crystal; space group; case; theory; static permittivity, as AMSET was given it; polar phonon's effective energy [meV]
MgHgTe2; R3m; -; phonons at Γ and the response to a field (r²SCAN); 13.6; 15
Ge₂TeS₂; Cc; temperature: 600, bands: hse06, carriers: holes, doping: 19; phonons at Γ and the response to a field (r²SCAN+rVV10); 9.4; 26
HgGeN₂; Pna2₁; -; phonons at Γ and the response to a field (r²SCAN); 18.9; 44
Ba3(BO3)P; P63/mmc; -; phonons at Γ and the response to a field (r²SCAN+rVV10); 14.1; 36
CdAlSbTe; R3m; -; phonons at Γ and the response to a field (r²SCAN+rVV10); 11.2; 23
Ag₂GeSe₂S; Cmc2₁; -; phonons at Γ and the response to a field (r²SCAN+rVV10); 11.8; 21
beta-KSiH₃; Pnma; -; phonons at Γ and the response to a field (r²SCAN+rVV10); 6.5; 30
CsInI₂; R3̄m; temperature: 600, bands: hse06, carriers: electrons, doping: 19; phonons at Γ and the response to a field (r²SCAN+rVV10); 12.4; 11